Simulation summary

Formula	Symmetry	Theory	Result
hexagonal intermetallic BaHgTl	#194	r2SCAN	density 9.04 g cm⁻³; ΔE vs. competing phases -1 meV atom⁻¹; E_coh per atom 2.08 eV/atom; Fermi-level density of states 0.23 per eV per atom
cubic intermetallic Fe3Co4Cu	#229	r2SCAN	theoretical band gap 0.0 eV
tetragonal intermetallic LiBaMg	#91	r2SCAN	ΔE vs. competing phases 21 meV atom⁻¹
VCrBe4	F-43m	r2SCAN	magnetic moment 0.1 μ_B/atom
LiScO2	R-3m	r²SCANh	volume 10 Å^3/atom
tetragonal TaV2O6 (tantalum vanadium oxide)	#136	r²SCAN+rVV10	magnetic moment 0.3 μ_B/atom
tetragonal GdNb2Mo2H4 (gadolinium niobium molybdenum hydride)	#139	r2SCAN	density 8.40 g cm⁻³; E_coh per atom 4.45 eV/atom; Fermi-level density of states 0.418 per eV per atom
Co4NiIr	P-6	r2SCAN	magnetic moment 1.5 μ_B/atom
Mn2GeTe3	P63/mmc	r²SCAN+rVV10	density 6.29 g cm⁻³; ΔE vs. competing phases 48 meV atom⁻¹; E_coh per atom 3.44 eV/atom
HgTa3S6	Cmcm	r2SCAN	volume 22 Å^3/atom
hexagonal Na3Bi	#194	r2SCAN	volume 31 Å^3/atom
rhombohedral RbYbSe2 (rubidium ytterbium selenide)	#166	r²SCAN+rVV10	modulus of rigidity 22 GPa; Young's modulus 55 GPa